Calculated properties

Task: estimate the rev-vdW-DF2 result for a sheet of PTeBiSe2 (remark: doubtful).
Answer: ionization potential 4.97 eV

Q: What does DFT-LDA give for N2OI (space group R-3m)?
A: The density of states within about 0.2 eV of the Fermi level is 0.454 states/eV per atom.

Task: estimate the GFN1-xTB (tight binding) result for Ga4Al3As6P (space group I-4m2).
Answer: bulk modulus 60 GPa

Task: estimate the PET-OMat-S (machine-learned potential) result for rhombohedral COV₂ (space group #166).
Answer: bulk modulus 188 GPa

Task: estimate the MACE-MPA-0 (machine-learned potential) result for InS (space group I4/mcm).
Answer: lowest optical phonon at the zone centre (negative if imaginary) -32.07 cm⁻¹

Task: estimate the GGA-PBE result for cubic tungstia ((110)-plane biaxial strain: -2%).
Answer: energy relative to the unstrained cell 16.43 meV/atom and mean in-plane stress, positive in tension -9.341 GPa

Q: What does r²SCAN give for Pb2MgSeTe2 (space group I4mm)?
A: The energy of formation is -0.70 eV per atom.

Task: estimate the PET-OMat-S (machine-learned potential) result for rhombohedral C₄NbZr₃ (space group #166) ((0001)-plane biaxial strain: +2%).
Answer: energy relative to the unstrained cell 14.41 meV/atom and mean in-plane stress, positive in tension 8.929 GPa

Q: What does MACE-MPA-0 (machine-learned potential) give for Sc3Ta3Al2N2 (space group Amm2) (remark: without LO-TO splitting)?
A: The top optical phonon is 457 cm⁻¹.

Task: estimate the GGA-PBE result for cubic Fe₈Ge₇Ni₈Ta₆ (space group #225).
Answer: volume 12.9 Å³ per atom

Q: What does GGA-PBEsol give for a two-dimensional (2D) nanosheet of MoNbS₄ (+0.75% in-plane uniaxial strain perpendicular to the shortest lattice vector)?
A: The lattice constant a is 3.227 Å, the lattice constant b is 5.646 Å, the mean distance to the nearest neighbour is 2.412 Å, the height between the outermost atoms is 3.112 Å, the shortest distance from S to its first shell of neighbours is 2.407 Å and the longest distance from S to its first shell of neighbours is 2.461 Å.

Task: estimate the GGA-PBE result for trigonal LaO₆Sc₂Y (space group #164).
Answer: theoretical band gap 3.30 eV

Q: What does DFT-LDA give for TiTaSiGe (space group Pmmm) (-4.5% biaxial strain in the (001) plane) (remark: doubtful: the average over energy may be far from the value at the Fermi level itself, and can even change the other way)?
A: The density of states within about 0.2 eV of the Fermi level is 0.541 states/eV per atom.

Q: What does DFT-LDA give for InAl3P2As2 (space group Pm) (+2.4% biaxial strain in the (001) plane)?
A: The hole mass (harmonic mean over directions) is 0.175 m_e.

Task: estimate the PET-OMat-S (machine-learned potential) result for cubic Mg₃O₄Zn (space group #221).
Answer: volume 9.8 Å³ per atom

In experiments on Ta (Im-3m), the bulk modulus is 200 GPa (300 K).
Q: What does GGA-PBE give for body-centered cubic elemental tantalum?
A: The bulk modulus is 194 GPa.

Q: What does rev-vdW-DF2 give for trigonal MoSSeTe₂W (space group #156) ((0001)-plane biaxial strain: +0.5%)?
A: The lattice constant a is 3.400 Å, the lattice constant c is 13.29 Å, the density is 8.067 g/cm³, the mean distance to the nearest neighbour is 2.577 Å, the shortest distance from Se to its first shell of neighbours is 2.556 Å and the longest distance from Se to its first shell of neighbours is 2.556 Å.

Q: What does GGA-PBE give for CuAu-ordered GaAlN2 (space group P-4m2) (+1.5% uniaxial strain along [001])?
A: The energy relative to the unstrained cell is 1.310 meV/atom and the uniaxial stress, positive in tension is 2.631 GPa.

Task: estimate the GGA-PBE result for tetragonal AlGa₃N₈Y₄ (space group #81) (remark: doubtful).
Answer: hole mass (harmonic mean over directions) 1.659 m_e

Q: What does r²SCAN give for tetragonal BaCaO₆Sn₂ (space group #123)?
A: The volume is 13.5 Å³ per atom.

Task: estimate the PBE+D3(BJ) result for trigonal MoS₂Te₂W (space group #156).
Answer: volume 20.4 Å³ per atom

Q: What does PET-OMat-S+D3(BJ) (machine-learned potential) give for monoclinic Al₂O₇Zr₂ (space group #12) (pressurized to 8 GPa)?
A: The volume is 11.6 Å³ per atom.

Q: What does SevenNet-0 (machine-learned potential) give for hexagonal CMnMoN (space group #187) (applied [0001]–[1-100] shear of +1.12%)?
A: The energy relative to the unstrained cell is -2.546 meV/atom and the shear stress is 0.431 GPa.

Q: What does SevenNet-l3i5 (machine-learned potential) give for orthorhombic Ag₂BaTe₄Zr (space group #35) ([100] axis strained uniaxially by +1%)?
A: The volume is 35.9 Å³ per atom.

Task: estimate the PBE+D3 result for tetragonal CdHgI₄ (space group #115).
Answer: bulk modulus 14 GPa

Task: estimate the r²SCAN result for hexagonal Ga₄Ti₅ (space group #193) ([0001] axis strained uniaxially by +3%).
Answer: mean transverse strain -0.550 %

Task: estimate the GGA-PBE result for tetragonal lanthanum strontium aluminate (space group #107).
Answer: theoretical smallest direct gap 3.345 eV

Q: What does HSE06@PBE give for monoclinic AlAs₂Ga₂P (space group #6) ((001)-plane biaxial strain: +1%)?
A: The theoretical smallest direct gap is 1.886 eV.

Task: estimate the MACE-MPA-0 (machine-learned potential) result for tetragonal La₂NiO₆Sc (space group #123) (remark: without LO-TO splitting).
Answer: top optical phonon 694 cm⁻¹

Task: estimate the GGA-PBEsol result for tetragonal CuPt (space group #123) (pressurized to 12 GPa).
Answer: volume 12.7 Å³ per atom

Task: estimate the vdW-DF2 result for cubic CaO₆ReScSr (space group #216).
Answer: density of states within about 0.2 eV of the Fermi level 0.430 states/eV per atom, spin polarisation near the Fermi level 25.76 % and largest spin moment on one atom 0.489 μB

Q: What does DFT-LDA give for C15 Pt₂Y?
A: The Poisson's ratio (Hill average) is 0.299, the longitudinal speed of sound in a polycrystal is 4.647 km/s, the transverse speed of sound in a polycrystal is 2.490 km/s and the elastic Debye temperature is 316.2 K.